Computed values

Ba2OsBiO6 (R-3), +1.5% uniaxial strain along [1-100] by rev-vdW-DF2+SOC (remark: not the ground state) -> maximum local spin moment 1.714 μ_B, maximum magnitude of the site-projected orbital moment 0.151 μ_B
trigonal Mg2MnHgTe4 (P3m1, no. 156) by PBEsol+SOC (remark: not the ground state) -> maximum local spin moment 4.303 μ_B, maximum magnitude of the site-projected orbital moment 0.022 μ_B
rhombohedral BaSrLaRuO6 (R3, no. 146), +3% strain along the [11-20] axis, no transverse cell relaxation by HSE06 (remark: not the ground state) -> maximum local spin moment 1.897 μ_B, E_strained − E_unstrained 8.462 meV/atom, uniaxial stress σ (positive in tension) 5.832 GPa
monoclinic AgMnO2 (C2/m, no. 12), +2% biaxial strain parallel to (100), zero out-of-plane strain by mBEEF (remark: not the ground state) -> maximum local spin moment 3.772 μ_B
cubic In2MnZnF6 (Fm-3m, no. 225) by PBEsol+SOC -> maximum local spin moment 4.530 μ_B, maximum magnitude of the site-projected orbital moment 0.000 μ_B
rhombohedral MnMgC2O6 (R-3, no. 148) by rVV10+U+SOC -> maximum local spin moment 4.639 μ_B, maximum magnitude of the site-projected orbital moment 0.000 μ_B
TiIrCoAl (F-43m) by PBEsol -> maximum local spin moment 0.933 μ_B, VRH Poisson's ratio 0.309, isotropic aggregate VP 5.812 km s⁻¹, speed of sound (shear waves, polycrystal) 3.056 km s⁻¹, θD from the mean sound velocity 430.8 K
MgVBr4 (P2/m) by LDA -> maximum local spin moment 2.527 μ_B
MgMn3STe3 (Amm2) by HSE06 (remark: not the ground state) -> maximum local spin moment 4.572 μ_B
tetragonal Li2MnSnSe4 (I-4, no. 82), +3% biaxial strain parallel to (001), zero out-of-plane strain by SCAN -> maximum local spin moment 4.416 μ_B
trigonal BaFeRuO6 (P312, no. 149) by r²SCAN+SOC -> maximum local spin moment 2.571 μ_B, maximum magnitude of the site-projected orbital moment 0.026 μ_B, energy relative to the composition-weighted average of BaRu2O6 and BaFe2O6 in their P-31m forms -3.507 meV/atom
hexagonal NiGaO3 (P63/mmc, no. 194), biaxially strained by -1% in the (11-20) plane by HSEsol -> maximum local spin moment 0.939 μ_B, E_strained − E_unstrained -37.96 meV/atom, avg. in-plane stress (+ = tension) 2.043 GPa
monoclinic K2CuF2Br2 (C2/m, no. 12) by r2SCAN -> maximum local spin moment 0.690 μ_B
monoclinic MgFe2O3 (C2/m, no. 12), at 3 gigapascals by r²SCAN+rVV10 (remark: not the ground state) -> maximum local spin moment 3.479 μ_B
cubic In2MnHgF6 (Fm-3m, no. 225) by rev-vdW-DF2 -> maximum local spin moment 2.777 μ_B
NiSnF6 (R-3), at 10 GPa by PBEsol+SOC -> maximum local spin moment 1.676 μ_B, maximum magnitude of the site-projected orbital moment 0.153 μ_B